With DD-RSH-CAM, we obtain for the point defect Sbᵢ in SbO₂F (#9) a (+3/+1) defect level below the bottom of the conduction band of 1.05 eV. Calculations on the 197Au Mössbauer spectrum of La₃Ag₂Au (#65) with r²SCAN yield an Au quadrupole splitting of -0.59 mm/s, a principal EFG component Vzz at the Au site of -5.35 ×10²¹ V/m² and an electric field gradient asymmetry η at the gold nucleus of 0.52. Calculations on Rb₂PdF₆ (#186) with r²SCAN yield an rms atomic displacement of rubidium per Cartesian direction at 298 K of 0.140 Å, an rms atomic displacement of palladium per Cartesian direction at 298 K of 0.112 Å and an rms atomic displacement of fluorine per Cartesian direction at 298 K of 0.152 Å. With DD-RSH-CAM, we obtain for vanadium substituting for lithium in LiBeP (#129) a (+1/0) defect level above the top of the valence band of 1.45 eV and a (+1/0) defect level below the bottom of the conduction band of 0.48 eV. With r2SCAN+SOC, we obtain for MnCo4Al5 (P4/mmm) a magnetocrystalline anisotropy constant of -0.0079 MJ/m³ and a magnetocrystalline energy of -0.0012 meV per magnetic atom. With r²SCAN, we obtain for Sr₂Ga (#63) a nearest-neighbour Ga–Ga distance of 2.61 Å and a minimum Sr–Ga interatomic distance of 3.34 Å. Calculations on LaPt₄In₆ (#121) with r²SCAN yield a principal EFG component Vzz at the Pt site of 9.05 ×10²¹ V/m² and an electric field gradient asymmetry η at the platinum nucleus of 0.95. Calculations on Dy₃Os (#62) with r²SCAN yield a principal EFG component Vzz at the Os site of 14.0 ×10²¹ V/m², an electric field gradient asymmetry η at the osmium nucleus of 0.08, a magnitude of e²qQ/h at the Os site of 292 MHz and a frequency of the uppermost Os NQR line of 146 MHz. With r²SCAN, we obtain for PdV₄S₈ (#119) a magnetization of 0.31 T and a spin polarisation at the Fermi level of 12 %. Calculations on InGaP₂(110) with a Sr overlayer with r²SCAN yield an interfacial energy σ of -1.90 J m⁻². Calculations on Ca2Pd3AuAl4 (P-4m2) with r²SCAN yield a magnitude of e²qQ/h at the Au site of 206 MHz and a frequency of the uppermost Au NQR line of 103 MHz. Calculations on Cs2Cu2PdBr6 (C2/m) with r2SCAN+rVV10 shifted to the HSE06 gap yield an absorption coefficient at 589 nm from direct transitions of 27 per μm. Calculations on the point defect Te_{Al} in amorphous AlN (mean over sites) with HSE06 (remark: this method failed its lab check in oxides; a learned potential made the glass) yield a (+3/+2) defect level above the top of the valence band of 0.31 eV and a (+3/+2) defect level below the bottom of the conduction band of 3.21 eV. With r²SCAN, we obtain for the 197Au Mössbauer spectrum of Pd₂PtAu (#160) an Au quadrupole splitting of 0.24 mm/s, a principal EFG component Vzz at the Au site of 2.22 ×10²¹ V/m² and an electric field gradient asymmetry η at the gold nucleus of 0.00. With r2SCAN with HSE06 band edges, we obtain for Bi on Al's site in rhombohedral BiAlO3 (in the growth that favours it most) (remark: further charges may be stable) a defect formation energy at the valence band maximum (q = +2) of -1.48 eV and a defect formation energy at the valence band maximum (q = +1) of 1.07 eV. With r2SCAN+SOC, we obtain for Co₂NiIr₂ (#2) an orbital moment μL of Ni for spins parallel to [0 1 0.46] of 0.028 μ_B and an orbital moment μL of Ni for spins parallel to [1 0.31 −0.21] of 0.036 μ_B. Calculations on La₂ScAu₄Al₃ (#115) with r²SCAN yield an electric field gradient asymmetry η at the lanthanum nucleus of 0.03. Calculations on the point defect Te_{Ge} in SrGeTeO₆ (#149) (in the growth that favours it most) with r2SCAN with HSE06 band edges (remark: further charges may be stable) yield a formation energy with the Fermi level at midgap of 0.46 eV. Calculations on the point defect La_{Ba} in BaSnSi₃O₉ (#188) (in the growth that favours it most) with r2SCAN with HSE06 band edges (remark: further charges may be stable) yield a formation energy with the Fermi level at midgap of 0.33 eV. Calculations on the point defect v_{S} in PtS₂ (#166) with HSE06 yield a (+1/0) defect level above the top of the valence band of 0.50 eV, a (+1/0) defect level below the bottom of the conduction band of 1.57 eV, a (0/-1) defect level above the top of the valence band of 1.54 eV, a (0/-1) defect level below the bottom of the conduction band of 0.54 eV, a (-1/-2) defect level above the top of the valence band of 1.98 eV and a (-1/-2) defect level below the bottom of the conduction band of 0.09 eV. Calculations on hole carriers in SrZnAs₂O₇ (#14) with HSE06+SOC (remark: The holes are so heavy that they may hop rather than move in bands, which the calculation assumes) yield a maximum S²σ/τ at room temperature of 5.5 ×10¹⁰ W/(m K² s) and a maximum S²σ/τ at 600 K of 6.7 ×10¹⁰ W/(m K² s). With r²SCAN, we obtain for YbPtIn₂ (#63) a principal EFG component Vzz at the Pt site of 8.16 ×10²¹ V/m² and an electric field gradient asymmetry η at the platinum nucleus of 0.93. Calculations on Sm₂Zn(SO₄)₂(TeO₃)₂ (#2) (at 300 K) with r²SCAN yield a phonon frequency below which 90% of the heat is carried for a grain size of 100 nm of 182 cm⁻¹. Calculations on Sr₆PtP₂N (#14) with r2SCAN+rVV10 yield a magnetic moment per atom of 0.0 Bohr magnetons per atom.